Simulation summary

fluorinated α-Al2O3(0001), with 15.3 F per nm², top Al atom (originally bonded to 3 O and 3 F) carrying 1 HCOO (the surface has 1 F fewer), 1.37 nm² cell
functional: r2SCAN+rVV10
Bader charge of the Al atom: 2.61 e
total Bader charge of the ligands: -0.85 e
outward displacement of the Al atom: 0.03 Å
length of the Al atom's shortest bond to the surface: 1.76 Å
number of the Al atom's remaining bonds to the surface: 5